DFT results

compound, space group, system, functional, bulk modulus [GPa]
Cu₆PtNi, P4/nmm, "(2,2) superlattice", EAM (force field), 143
RuMnAs₄, P2/m, -, PET-OMat-S (machine-learned potential), 135